With PBEsol, we obtain for Ta45Al30C25 with an amorphous structure (melt-and-quench method) (remark: some light atoms bonded to each other; a learned potential made the glass) a typical spacing between each carbon atom and the closest other carbon atom of 2.95 Å, a characteristic distance from C to its nearest Al neighbour of 2.11 Å, a characteristic distance from C to its nearest Ta neighbour of 2.13 Å, a typical spacing between each aluminum atom and the closest other aluminum atom of 2.68 Å, a characteristic distance from Al to its nearest Ta neighbour of 2.71 Å and a typical spacing between each tantalum atom and the closest other tantalum atom of 2.86 Å.

With PBEsol + a wind-force scattering model, we obtain for the jump of one solute Mn atom into a neighboring Cu vacancy in copper (space group Fm-3m, no. 225) (2.53 Å hop along (0, 0.5, 0.5) in fractional coordinates) (remark: the same calculation in r2SCAN missed its lab check; the functionals differ widely) a K (= Z*w·ρ, j ∥ jump direction, negative along the electron flow) of -78 uOhm cm.

With HSE06 ΔSCF on r2SCAN geometries, we obtain for a Ga atom (with a share of the trapped electrons; neighbours O at 1.90, 1.91 and 1.93 Å; nearest metal Zn at 2.38 Å; 2.76 Å from the defect) at interstitial H (charge -1; as a hydroxyl; nearest metals Zn at 2.5 Å, Ga at 2.7 Å, Ga at 2.8 Å, Zn at 2.8 Å and In at 2.9 Å) in a-InGaZnO4 cooled at a rate of 3 × 10¹² K/s (remark: not checked against measurements; a learned potential made the glass; metals trap two of the electrons, and in HSE06 such forms are almost never as stable as charge +1; without the cell's charged background, about 0.2 eV higher per unit of positive charge) a Ga 2p chemical shift in binding energy, referenced to the average of all Ga sites in the defect-free film of -0.77 eV.

With PBE0-D3(BJ)//ωB97X-D3(BJ), we obtain for Cl⁻ formation from gaseous InCl3(CO) by electron-induced ion-pair dissociation, leaving InCl2(CO)⁺ (remark: not checked against measurements) a 0 K thermochemical threshold energy of 7.86 eV.

With r2SCAN, we obtain for an In atom (bonded to 5 O; 3.96 Å from the defect) at interstitial H (charge -1; as H on metal; nearest metals Zn at 1.6 Å, Zn at 1.9 Å, In at 2.7 Å, Zn at 2.9 Å and Zn at 2.9 Å) in amorphous In-Zn-O with In:Zn = 1:3 (remark: such values missed their lab check, which had only other elements; a learned potential made the glass; usually not the lowest form at this charge; includes a lasting rearrangement of the glass) a C_Q (e²qQ/h) of ¹¹⁵In of -117 MHz and an asymmetry parameter of the nuclear quadrupole interaction of 0.53.

With r2SCAN, we obtain for defect complex of W_Ga and H near the interface of amorphous Al2O3 on amorphous InGa3Zn2O8 (in the amorphous InGa3Zn2O8, 6.3 Å away from interface 1) (remark: one site in one model; includes a wider rearrangement of the stack; an unsure charge correction; not checked against measurements) an E_bind (> 0 if bound) relative to interstitial H 5.5 Å into amorphous InGa3Zn2O8, EF at VBM (a-InGa3Zn2O8) of 0.83 eV and a binding energy relative to interstitial H 5.5 Å into amorphous InGa3Zn2O8, bound positive, Fermi level at the amorphous InGa3Zn2O8 conduction band edge of 0.53 eV.

With r2SCAN+rVV10, we obtain for one Cu atom on free-standing monolayer 1H-MoS2 with one Mo vacancy (where it lands) a QB(Cu) of 0.59 e, a Hirshfeld magnetic moment of Cu of 0.03 μ_B, a total magnetic moment of 1 μ_B, a minimum Cu–S distance of 2.25 Å and a minimum Cu–Mo distance of 2.93 Å.

Calculations on a pair of neutral Cd and Bi atoms in vacuum (spin-polarized (unrestricted), lowest state found) with scalar-relativistic r2SCAN yield a S² expectation value at an internuclear distance of 1.5 Å of 0.76, a S² expectation value at an internuclear distance of 1.6 Å of 0.76, a S² expectation value at an internuclear distance of 1.8 Å of 0.76, a S² expectation value at an internuclear distance of 2 Å of 0.76, a S² expectation value at an internuclear distance of 2.2 Å of 0.76 and a S² expectation value at an internuclear distance of 2.4 Å of 0.76.